{"compound": "α-cristobalite SiO2(101) surface with 4.9 single silanol groups per nm²", "system": "band of the antisymmetric deformation of CH3 bonded to Si (6 modes per cell) at the reacting site before the step O-SiMe3* + Al2Me6 → O-Al2Me5* + SiMe4 (earlier: SiMe3(NMe2) binds at O-H and loses NMe2 as HNMe2), supercell cross-section 1.6 nm²", "method": "r2SCAN+rVV10", "remark": "such values missed their lab check in r2SCAN+rVV10", "harmonic wavenumber of the band's lowest mode [cm-1]": 1434, "harmonic wavenumber of the band's highest mode [cm-1]": 1465, "harmonic wavenumber (as seen by a field normal to the surface) [cm-1]": 1461, "harmonic wavenumber (as seen by a field parallel to the surface) [cm-1]": 1449}
{"compound": "clean Ru(0001) surface", "system": "band of the skeletal bend at C bonded to O and Ru (mixed with the skeletal bend at Ru bonded to C and 9 Ru; 4 modes per cell) at the reacting site after the step W(CO)5* → W(CO)4* + CO* (earlier: W(CO)6 dissociates at its bond to CO), supercell cross-section 1.0 nm²", "method": "r2SCAN+rVV10", "remark": "such values missed their lab check in r2SCAN+rVV10; the product may have lower forms", "harmonic wavenumber of the band's lowest mode [cm-1]": 421, "harmonic wavenumber of the band's highest mode [cm-1]": 446}
{"compound": "4H-SiC(0001) with 1 ML of OH atop the surface Si atoms", "system": "band of the bend of OH bonded to Si (mixed with the Si-O stretch of OH bonded to Si; motion of the slab's own bonds; 7 modes per cell) at the reacting site after the step O-H* + HfCl4 → O-HfCl3* + HCl, supercell cross-section 1.0 nm²", "method": "r2SCAN+rVV10", "remark": "an idealized termination; the product may have lower forms", "harmonic wavenumber of the band's lowest mode [cm-1]": 921, "harmonic wavenumber of the band's highest mode [cm-1]": 1018, "harmonic wavenumber (as seen by a field normal to the surface) [cm-1]": 1010, "harmonic wavenumber (as seen by a field parallel to the surface) [cm-1]": 980}
{"compound": "clean Mo(110) surface", "system": "band of the bend of CH bonded to two C and two Mo (mixed with the C-C stretch of CH bonded to two C and two Mo; the 3rd highest in wavenumber of 7 such; 2 modes per cell) at the reacting site before the step C5H5* → C5H4* + H* (earlier: Cp is adsorbed alone), supercell cross-section 1.1 nm²", "method": "r2SCAN+rVV10", "remark": "such values missed their lab check in r2SCAN+rVV10", "harmonic wavenumber of the band's lowest mode [cm-1]": 1223, "harmonic wavenumber of the band's highest mode [cm-1]": 1246}
{"compound": "β-Si3N4(0001) covered with NH2 (6.0 nm⁻²) and NH (6.0 nm⁻²)", "system": "band of the skeletal bend at CH bonded to two C (mixed with the C-C stretch of CH bonded to two C; the highest in wavenumber of 3 such; 2 modes per cell) at the reacting site after the step N-H* + SiPh(OMe)3 → N-SiPh(OMe)2* + MeOH, supercell cross-section 1.5 nm²", "method": "r2SCAN+rVV10", "remark": "such values missed their lab check in r2SCAN+rVV10; the product may have lower forms", "harmonic wavenumber of the band's lowest mode [cm-1]": 1017, "harmonic wavenumber of the band's highest mode [cm-1]": 1051}
{"compound": "TiN(111) capped by a complete NH layer at the positions of the next N layer", "system": "band of the bend of NH bonded to three Ti (the 3rd highest in wavenumber of 3 such; 11 modes per cell), supercell cross-section 0.9 nm²", "method": "r2SCAN+rVV10", "remark": "such values missed their lab check in r2SCAN+rVV10; an idealized termination", "harmonic wavenumber of the band's lowest mode [cm-1]": 470, "harmonic wavenumber of the band's highest mode [cm-1]": 525}
{"compound": "HfO2(-111) (monoclinic, hydroxylated, terminal OH 2.3/nm², bridging OH 2.3/nm²)", "system": "band of the torsion of OH bonded to Hf (mixed with the Hf-O stretch of OH bonded to Hf; 3 modes per cell), supercell cross-section 1.3 nm²", "method": "r2SCAN+rVV10", "remark": "such values missed their lab check in r2SCAN+rVV10", "harmonic wavenumber of the band's lowest mode [cm-1]": 527, "harmonic wavenumber of the band's highest mode [cm-1]": 533}
{"compound": "Si(100)-(2×1), with one H on each dimer atom", "system": "band of the torsion of CH3 bonded to C (mixed with the skeletal bend at N bonded to two C and Hf; 2 modes per cell) at the reacting site after the step Si-H* + Hf(NEt2)4 → Si-Hf(NEt2)3* + HNEt2, 1.2 nm² cell", "method": "r2SCAN+rVV10", "remark": "the product may have lower forms; less sure, as it couples to atoms that were held", "harmonic wavenumber of the band's lowest mode [cm-1]": 307, "harmonic wavenumber of the band's highest mode [cm-1]": 322}